Simulation summary

Crystal, Case, Method, Remark, "Binding energy of occupied level 7 (counted from the highest, with levels of like energy grouped) [eV]", "Binding energy of occupied level 8 (counted from the highest, with levels of like energy grouped) [eV]", "Binding energy of occupied level 9 (counted from the highest, with levels of like energy grouped) [eV]", "Binding energy of occupied level 10 (counted from the highest, with levels of like energy grouped) [eV]", "Binding energy of occupied level 11 (counted from the highest, with levels of like energy grouped) [eV]", "Binding energy of occupied level 12 (counted from the highest, with levels of like energy grouped) [eV]"
gaseous FeCpEt(CO)2, name: dicarbonyl(cyclopentadienyl)(ethyl)iron, G0W0@ωB97X-D3(BJ)//ωB97X-D3(BJ), not checked against measurements, 11.9, 12.3, 13.4, 13.6, 14.1, 14.3